Computed values

A (110)-oriented surface of Sc3BC3 [P4/mmm] (11.7-Å-thick slab) was studied in DFT (r2SCAN), where its density of states N(E) averaged over approximately EF ± 0.2 eV equals 0.179 states/eV per atom.